Simulation summary

crystal	system	functional	remark	initial-state ΔBE(In 1s) vs. the In mean in the defect-free film [eV]	In 1s binding energy shift in the initial-state approximation, relative to the same atom without the defect [eV]
glassy InGaZnO4	In atom (bonded to 5 O; 3.17 Å from the defect) at an O vacancy holding one H (charge -1; as H on metal; the missing O was bonded to 2 Ga and 1 Zn; nearest metals Ga at 1.9 Å, Zn at 2.1 Å, Ga at 2.7 Å, Ga at 3.1 Å and Zn at 3.4 Å)	r2SCAN meta-GGA	not checked against measurements; a learned potential made the glass; it may ionize in a larger cell; metals trap two of the electrons, and in HSE06 such forms are almost never as stable as charge +1; without the cell's charged background, about 0.2 eV higher per unit of positive charge; with the core hole its sign may differ	-0.19	0.04